At the CCSD(T)//ωB97X-D3(BJ) level, the gas-phase ion-pair dissociation e⁻ + SnH(SiH₃) → Sn(SiH₃)⁺ + H⁻ + e⁻ (remark: not checked against measurements) shows an E_th (thermochemical, 0 K) of 8.97 eV.
At the LDA level, ZrO₂ in the tetragonal P42/nmc phase with 6.25% germanium substitution on the cation sublattice (epitaxially strained to the (001) plane of the polar phase at -3% biaxial strain, in its own lowest-energy orientation, single Zr₃₀Ge₂O₆₄ SQS) (remark: not checked against measurements) shows a mean electronic dielectric constant of 5.48.
According to PBEsol, the band of the umbrella of CH3 bonded to Si (3 modes per cell) at the reacting site after the step O-H* + SiMe3Cl → O-SiMe3* + HCl on HfO₂(-111) (monoclinic, hydroxylated, terminal OH 2.3/nm², bridging OH 2.3/nm²) (computational cell 1.3 nm² in area) (remark: not checked against measurements; the product may have lower forms) has an absolute IR intensity A per cell (E-field perpendicular to the surface) of 23 km/mol.
According to r²SCAN, an O atom (bonded to 2 In, 1 Ga and 1 Zn at 1.83 to 2.36 Å) in amorphous InGaZnO4 of low density (5.24 g/cm³) (defect-free, quenched sample 3) (remark: such values missed their lab check; a learned potential made the glass) has a ¹⁷O quadrupole coupling C_Q (eQV_zz/h) of -2.52 MHz and a quadrupolar asymmetry of 0.56.
At the r2SCAN+rVV10 on r2SCAN geometries level, an extra Mo atom in amorphous Ga2O3 (charge +5, Fermi level at mid-gap, mean over cells' lowest sites) (remark: not checked against measurements; a learned potential made the glass) shows a solution energy relative to bulk Mo of -1.65 eV and an E_sol (ref. free Mo atom) of -7.63 eV.
According to LDA, a 5-layer stack of WSe2 in AbA BcB CaC BcB CbC stacking (bottom-up stacking notation, uppercase anions) (remark: not checked against measurements; the LDA lacks long-range dispersion) has an interlayer binding energy E_b per interface of 12.69 meV/Å².
At the r²SCAN level, an interstitial In atom in Si-rich hydrogenated amorphous silicon nitride (a-SiN:H) containing 13 at.% H (net charge +1, mean of the cells) (remark: not checked against measurements; the glass is a bond-switching model; an electronic state is unsure; a lower path may be missing) shows a diffusion barrier for 10 Å of travel starting at the global-minimum site of 3.31 eV.
According to PBEsol ΔSCF on r2SCAN+rVV10 geometries, an N atom (in C2H8NSi; bonded to 2 C and Si; accepting an H bond from O) of the adsorbed product of the step O-SiH(NMe2)2* → O-SiH2(NMe2)* + MeN=CH2 (earlier: SiH(NMe2)3 binds at O-H and loses NMe2 as HNMe2) on silanol-terminated SiO₂ (α-cristobalite, (101) face) with 4.9 single ≡Si–OH sites per nm² (coverage 0.61 × 10¹⁴ cm⁻²) (remark: its lab check passed, but had no case like this; the product may have lower forms) has a N 1s BE (vs. E_vac of the adsorbate-free surface, one-point calibration to experiment) of 404.96 eV.
At the r2SCAN+rVV10 level, the reaction Br* + H* → HBr(g) (recombinative desorption) at neighbouring atoms of two dimers in one row (Ge-Br and Ge-H) on H/Ge(001)-(2×1), H-covered everywhere but the reaction site (slab model with a 2.56 nm² lateral cell) (remark: not checked against measurements) shows an E_rxn to fully separated products of 2.55 eV.
At the rev-vdW-DF2 level, Zn(Me-amd)(C2H5) adsorbed on Ni(111) (Me-amd: N,N'-dimethylacetamidinate) (remark: some starts fell apart, so it may be short-lived) shows a longest C-N bond length in the adsorbate of 1.48 Å.
According to rev-vdW-DF2, solid Co(hmds)(tmeda)(C4H14NSi2) (C4H14NSi2 has SMILES C[SiH](C)[N-][SiH](C)C) (crystal of discrete molecules, P21, 2 f.u. per primitive cell) has an average Co-N bond distance of 2.064 Å, a shortest Si···H contact between neighbouring molecules of 3.07 Å, a shortest C···H contact between neighbouring molecules of 2.75 Å and a closest intermolecular H···H contact of 2.21 Å.
According to PBE0-D3(BJ)//ωB97X-D3(BJ), the gas-phase dissociative electron attachment e⁻ + 1-C4H8 → CH3CHCHCH2 + H⁻ (parent molecule: 1-butene) (remark: not checked against measurements) has an E_th (thermochemical, 0 K) of 2.76 eV.